{"compound": "LaZrGe", "space_group": "P4/nmm", "method": "DFT (r2SCAN)", "closest Zr–Ge contact distance [Å]": 2.91, "closest La–Ge contact distance [Å]": 3.21}
{"compound": "Sr2(OH)2IBr", "space_group": "Cm", "method": "DFT (r2SCAN)", "iodine electric field gradient (V_zz) [×10²¹ V/m²]": 3.90, "asymmetry parameter η of the I EFG tensor": 0.66, "magnitude of the I quadrupole coupling constant [MHz]": 64.8, "highest I NQR frequency [MHz]": 18.1, "bromine electric field gradient (V_zz) [×10²¹ V/m²]": 2.06, "asymmetry parameter η of the Br EFG tensor": 0.33}
{"compound": "TbPuPBr2", "space_group": "P3m1", "method": "r2SCAN+rVV10", "absolute local spin moment on Pu with SOC included and 4f moments omitted [μB]": 4.71, "total spin magnetization (SOC included, 4f moments excluded) [μB per formula unit]": 5.37}
{"compound": "Sc5MgSb6", "space_group": "C2/m", "method": "r2SCAN+rVV10", "mean atoms-in-molecules (AIM) charge on Sc [e]": 1.58, "mean atoms-in-molecules (AIM) charge on Mg [e]": 1.62, "mean atoms-in-molecules (AIM) charge on Sb [e]": -1.59}